Calculated properties

| Compound | Case | Method | Bond distance of the new Ge-P bond in the product state [Å] | Bond distance of the new H-Ge bond in the product state [Å] |
|---|---|---|---|---|
| clean Ge(001)-(2×1) | reaction GeH4(g) → GeH3* + H* (dissociative adsorption; GeH3 goes to the P atom and H to the Ge atom) at the two atoms of one dimer (bare Ge and bare P), 2.56 nm² slab cell | r²SCAN+rVV10 | 2.31 | 1.55 |